Task: estimate the rev-vdW-DF2 result for PdSiSe$_{3}$ (P42$_{1}$2).
Answer: calculated smallest valence-to-conduction band separation at the same k-point 1.10 eV

Task: estimate the a photodiode's simulation (drift-diffusion, with G0W0's gap and AMSET on r2SCAN's bands) result for GaAl$_{2}$N$_{3}$ (Cmc2$_{1}$) (wavelength: 213, thickness: 1000, diameter: 30, bias: 2, gap: G0W0, bands: semilocal).
Answer: photodiode f$_{3dB}$ 42.95 GHz, quantum efficiency η at λ = 213 nm 100 %, bandwidth-efficiency product 42.94 GHz and saturation photocurrent per unit area 7735.4 A/cm²

Q: What does r2SCAN+rVV10 give for NbVO$_{5}$ (P2$_{1}$/m) (spin-restricted)?
A: The calculated band gap is 2.1 eV.

Q: What does DFT-r2SCAN give for MgAl$_{2}$SiN$_{4}$ (Pc)?
A: The net magnetic moment μ is 0.0 μB per atom.

Q: What does DFT-r2SCAN give for In3SeS4 (Cm)?
A: The formation energy is -0.6 eV atom⁻¹.

Q: What does DFT-r2SCAN give for Ga$_{8}$Ge (Fmmm)?
A: The formation energy is 0.1 eV atom⁻¹.

Q: What does r2SCAN+rVV10 give for Hg$_{3}$Zn$_{3}$Se$_{4}$S$_{2}$ (P-42$_{1}$m)?
A: The hydrogenic donor binding energy is 5.5 meV, the effective Bohr radius of a hydrogenic donor is 73.8 Å and the static dielectric constant for point-charge screening is 17.9.

Task: estimate the DFT-r2SCAN result for MnAl$_{30}$SiO$_{48}$ (P1).
Answer: shear elastic modulus 157 GPa and elastic modulus 389 GPa

Task: estimate the DFT-r2SCAN result for Hf$_{2}$NS (P6$_{3}$/mmc).
Answer: atomic volume 14 Å³ per atom

Q: What does r2SCAN+rVV10 give for a (112)-oriented surface of chalcopyrite MgGeSb$_{2}$?
A: The surface energy σ is 0.6 J m-2.

Task: estimate the DFT-r2SCAN result for Ga$_{2}$Ge$_{2}$O$_{7}$ (P-1).
Answer: ρ$_{calc}$ 6.25 g cm⁻³, E$_{hull}$ (compound itself excluded from the hull) 32 meV per atom and crystal binding energy relative to isolated atoms 4.94 eV atom⁻¹

Task: estimate the DFT-r2SCAN result for Ba$_{4}$NiFeMo$_{2}$O$_{12}$ (P4/mmm).
Answer: ρ$_{calc}$ 6.64 g cm⁻³, E$_{hull}$ (compound itself excluded from the hull) 13 meV per atom, crystal binding energy relative to isolated atoms 5.68 eV atom⁻¹ and density of states at the Fermi energy 0.21 per eV per atom

Q: What does DFT-PBEsol give for V3C2 (Cmcm)?
A: The ρ$_{calc}$ is 6.17 g cm⁻³, the E$_{hull}$ (compound itself excluded from the hull) is 7 meV per atom and the density of states at the Fermi energy is 0.47 per eV per atom.

Q: What does DFT-HSE06 give for Rb$_{2}$Te$_{3}$ (Cmc2$_{1}$)?
A: The calculated smallest valence-to-conduction band separation at the same k-point is 1.18 eV and the calculated SOC-corrected band gap is 1.00 eV.

Task: estimate the DFT-r2SCAN result for HgCd3O4 (Cmmm).
Answer: bulk modulus B 118 GPa

Q: What does r2SCAN+rVV10 give for Ca2HgSn3As2Se2 (P-3m1)?
A: The shear elastic modulus is 20 GPa and the elastic modulus is 51 GPa.

Q: What does a learned potential, on slabs that it relaxed and DFT didn't give for Li$_{3}$Pt(OH)S$_{2}$ (Immm)?
A: The Wulff-averaged surface energy from slabs optimized by a machine learning interatomic potential without DFT relaxation is 0.37 J m-2, the area fraction of the dominant facet family in the Wulff shape (MLIP-relaxed slabs, no DFT relaxation) is 53 %, the flatness of the equilibrium crystal shape from slabs relaxed with a machine-learning potential rather than DFT is 1.15, the elongation of the Wulff construction from slabs optimized with a machine learning interatomic potential but not with DFT is 1.49 and the equilibrium morphology sphericity (slabs optimised by ML potential, not by DFT) is 0.84.

Task: estimate the DFT-HSE06 result for Cs$_{8}$Zr$_{4}$Ti$_{10}$TaSiAsO$_{35}$ (P1).
Answer: calculated band gap 2.8 eV

Q: What does DFT-r2SCAN give for AgF3 (P6122)?
A: The bulk modulus B is 37 GPa.

Q: What does DFT-r2SCAN give for MnFe6Co4Al (P4/nmm)?
A: The shear elastic modulus is 106 GPa and the elastic modulus is 267 GPa.

Task: estimate the DFT-r2SCAN result for ordered IrGa$_{0.25}$Al$_{0.75}$ (P4/mmm).
Answer: net magnetic moment μ 0.0 μB per atom

Q: What does DFT-r2SCAN give for YAg$_{2}$Sn$_{5}$Te$_{8}$ (I4/mmm)?
A: The net magnetic moment μ is 0.0 μB per atom.

Q: What does DFT-r2SCAN give for CsNb$_{18}$V$_{12}$Mo$_{2}$Cr$_{15}$Si$_{8}$Te$_{2}$ (P-6m2)?
A: The net magnetic moment μ is 0.0 μB per atom.

Task: estimate the DFT-HSE06 result for CuGaSiTe$_{4}$ (I-4).
Answer: calculated smallest valence-to-conduction band separation at the same k-point 2.10 eV, calculated SOC-corrected band gap 1.39 eV, ρ$_{calc}$ 5.48 g cm⁻³ and E$_{hull}$ (compound itself excluded from the hull) 12 meV per atom
When CuGaSiTe4 (tetragonal) is measured, the density is 5.25 g/cm³ (calculated from X-ray cell).